DFT results

With r2SCAN, we obtain for C54-TiSi₂(311)//Si(111) interface, Al on Si site (1.3·10¹⁴ at./cm²) (remark: the contact is strongly strained; the reference site may not be converged; an idealized interface; this method failed its lab check) a segregation energy (from the interior of Si) of -1.41 eV, a segregation energy (from the interior of C54-TiSi2) of -0.53 eV and a partition energy (inside C54-TiSi2 less inside Si) of -0.88 eV. Calculations on Al in place of Si at the interface of CoSi2(111) on Si(111), type A (1.95×10¹⁴ per cm²) with HSE06 (remark: the contact is strongly strained; an idealized interface; the same calculation in r2SCAN failed its lab check) yield a segregation energy (from the interior of Si) of -1.61 eV, a segregation energy (from the interior of CoSi2) of -0.56 eV and a partition energy (inside CoSi2 less inside Si) of -1.05 eV.